Within DFT-r2SCAN, Al vacancy decorated with 3 H atoms near the amorphous Al₂O₃/amorphous InGaZnO₄ interface (1.8 Å into the a-Al₂O₃ from interface 1) (remark: one site in one model; includes a wider rearrangement of the stack; not checked against measurements) is found to have an E_bind(3 H) referenced to free atoms, positive for binding, at EF = midgap of a-InGaZnO₄ of 13.86 eV and an energy required to remove 3 H as free atoms, with EF at the CBM of amorphous InGaZnO₄ of 11.59 eV.
Within r²SCAN ΔSCF on r²SCAN+rVV10 geometries, an N atom (in C6H18N3Sn; bonded to 2 C and Sn, and to Cu of the surface) of reacted Sn(NMe2)4 (split into C6H18N3Sn (on Cu) and C2H6N (on Cu)) on clean Cu(100) (surface coverage 0.99 nm⁻²) (remark: not checked against measurements; other products may be lower) is found to have a vacuum-referenced N 1s binding-energy shift (using the adsorbate-free surface work function) relative to N bonded to 2 C and Sn in gaseous Sn(NMe2)4 of -0.77 eV, a N 1s initial-state CLS (vs. N bonded to 2 C and Sn in gas-phase TDMASn, adsorbate-free surface work function added) of 1.49 eV and a final-state (screening) part of the N 1s shift (relative to N bonded to 2 C and Sn in gaseous Sn(NMe2)4, after adding the adsorbate-free surface's work function) of -2.26 eV.
Within DFT-r2SCAN, a Si–N defect pair (Si_{Ga}–N_{P}) in gallium phosphide (charge -1, Cs symmetry, local vibrational mode: the 7th highest of 8, in a phonon gap) is found to have a proportion of the vibrational mode's kinetic energy localised on the silicon of the defect of 0.21, a kinetic energy fraction of the mode localized on the larger contributor of the 2 P neighbors at 2.43 Å from the defect Si of 0.16, a kinetic energy fraction of the mode localized on the smaller contributor of the 2 P neighbors at 2.43 Å from the defect Si of 0.13, a kinetic energy fraction of the mode localized on a Ga atom near the defect of 0.06 and an angle between ⟨110⟩ and the displacement of the defect Si atom of 2 deg.
Within HSE06 on r²SCAN geometries, an O atom (bonded to 3 In and 1 Zn; 3.06 Å from the defect) at interstitial H (charge -1; as H on metal; nearest metals In at 1.8 Å, In at 1.8 Å, In at 3.2 Å, In at 3.5 Å and In at 3.6 Å) in a-InZnO (In:Zn = 2:1) (remark: such values missed their lab check; a learned potential made the glass; usually not the lowest form at this charge; includes a lasting rearrangement of the glass) is found to have a ¹⁷O NMR quadrupolar coupling parameter C_Q of 3.64 MHz.
An ordered monolayer of the thiol C12H10S (R-SH → RS* + H*, R = biphenyl-4-yl, H* on a surface anion) on clean rutile TiO₂ (110) surface (3.49 × 10¹⁴ molecules/cm², 2 per cell) was studied in BEEF-vdW on rev-vdW-DF2 geometries (remark: this kind of calculation missed its lab check; sensitive to the slab's thickness; such changes were mostly too negative), where its vacuum level shift ΔE_vac on coating, excluding band bending equals -0.74 eV.
Within DFT-HSE06, a Cr–Ga defect pair (Crᵢ–Ga_{Si}) in silicon (global-minimum configuration found for each charge state) is found to have a lowest principal value of the elastic dipole tensor for q = +1, EF = E_VBM (positive = expansive) of 4.4 eV, an intermediate principal double-force moment of the defect (elastic dipole, positive = expansive), charge +1, Fermi level at the top of the valence band of 6.8 eV and a largest principal value of the elastic dipole tensor in charge state +1 with the Fermi level at the VBM (positive for lattice expansion) of 9.7 eV.
Within DD-RSH-CAM, Cr on the Si site (Cr_{Si}) in zircon-type ZrSiO₄ is found to have a nearest-neighbour Cr–O distance, charge state +2 of 1.60 Å, a displacement of Cr from the lattice site in charge state +2 of 0.00 Å, a nearest-neighbour Cr–O distance, charge state +1 of 1.66 Å, a displacement of Cr from the lattice site in charge state +1 of 0.00 Å, a nearest-neighbour Cr–O distance, charge state 0 of 1.72 Å and a displacement of Cr from the lattice site in charge state 0 of 0.00 Å.
Within DFT-r2SCAN, Cᵢ diffusion in ditantalum nitride in P3̄1m (C on a N site with the N atom pushed out at rest, highest saddle for 3D diffusion, C coordinated by 4 Ta, host N displaced from lattice sites) is found to have a d_min(C-Ta) of 1.94 Å, a d(C–nearest occupied ideal Ta site) of 1.52 Å, a separation between the carbon atom and the closest vacant nitrogen lattice site of 1.7 Å and a C hop length of 1.73 Å.